[mBEEF] As2 Sb2 Te3 (R-3m) (remark: doubtful: it includes the strain energy of another functional's geometry): formation energy per atom = 0.01 eV per atom
[CHGNet 0.3.0 (machine-learned potential)] Ag2YGaGeO6 (C2), at 6 GPa: mean atomic volume = 13.2 Å³/atom